Simulation summary

r²SCAN gives La<sub>2</sub>CuAu in Amm2 an ε<sub>2</sub>^inter(3 eV) of 7.5 and an ε<sub>2</sub>^inter(5 eV) of 5.0.